Computed values

| crystal | space group | theory | result |
|---|---|---|---|
| monoclinic HfZrTiNi$_{2}$Pd$_{2}$As$_{4}$ | Pm | DFT (r2SCAN) | average Bader charge of Hf 1.66 e; average Bader charge of Zr 1.71 e; average Bader charge of Ti 1.43 e; average Bader charge of Ni -0.17 e; average Bader charge of Pd -0.45 e; average Bader charge of As -0.89 e |
| Pb2ZrTiO6 | Cm | DFT (r2SCAN) | r2SCAN band gap without spin-orbit coupling 3.21 eV |
| rhombohedral Ga$_{2}$Ti$_{5}$N$_{3}$ | R-3m | DFT (r2SCAN) | real permittivity ε′ at 633 nm -2.4; imaginary part of the dielectric function at 633 nm 22 |
| orthorhombic Ba$_{2}$AgAs$_{3}$ | Fmmm | r2SCAN+rVV10 | ε″ (interband, 0.5 eV) 9.0; ε″ (interband, 0.75 eV) 8.7; ε″ (interband, 1 eV) 14; ε″ (interband, 1.25 eV) 9.6; ε″ (interband, 1.5 eV) 9.7; ε″ (interband, 2 eV) 11 |
| monoclinic InUCl$_{5}$ | C2/c | r2SCAN+U | electron DOS effective mass 21 m_0; conduction-band effective DOS at room temperature 2.4e+21 cm^-3; ΔE to next CB (same spin) 0.30 eV; m$_{h}$* 5.4 m_0; m*$_{DOS}$,h 5.3 m_0; effective valence band density of states (300 K) 3.1e+20 cm^-3 |
| monoclinic Ta$_{2}$NiTe$_{7}$ | C2/m | r2SCAN+rVV10 | average Bader charge of Ni -0.01 e; average Bader charge of Ta 1.38 e; average Bader charge of Te -0.39 e |
| tetragonal SrMgPdSn$_{2}$ | I-4m2 | DFT (r2SCAN) | unscreened Drude plasma frequency ħω_p 4.34 eV; minimum principal-axis bare plasma energy ħω_p,min 4.23 eV; lowest volume plasmon energy E$_{p}$ 12.38 eV; opaque-surface solar absorptance α$_{sol}$ 49 %; light transmittance τ$_{v}$ of a 10 nm layer 32 %; width of the photon-energy range with hyperbolic dispersion 0.00 eV |
| CaCuIn3 | I4mm | DFT (r2SCAN) | NN Cu–In separation 2.53 Å; NN Ca–Cu separation 3.37 Å |
| tetragonal BaAuSb | I4$_{1}$md | r2SCAN+rVV10 | density of states at the Fermi level 0.034 per eV per atom |
| rhombohedral Y$_{2}$CSb | R-3m | DFT (r2SCAN) | ε″ (interband, 0.5 eV) 13; ε″ (interband, 0.75 eV) 17; ε″ (interband, 1 eV) 9.6; ε″ (interband, 1.25 eV) 16; ε″ (interband, 1.5 eV) 17; ε″ (interband, 2 eV) 11 |
| rhombohedral Ca$_{3}$Au$_{2}$Ga$_{7}$ | R-3m | DFT (r2SCAN) | Ca 3d partial density of states at the Fermi level per eV per Ca atom 0.36; Au 5d partial density of states at the Fermi level per eV per Au atom 0.077; Ga 4s partial density of states at the Fermi level per eV per Ga atom 0.062; Ga 4p partial density of states at the Fermi level per eV per Ga atom 0.31 |
| LaNiIr2 | R-3m | DFT (r2SCAN) | number of electrons in occupied 5d states per La atom 2.3; occupied La 5d band centre relative to E$_{F}$ -2.97 eV; number of electrons in occupied 4f states per La atom 0.3; occupied La 4f band centre relative to E$_{F}$ -1.92 eV; number of electrons in occupied 3d states per Ni atom 8.8; occupied Ni 3d band centre relative to E$_{F}$ -1.79 eV |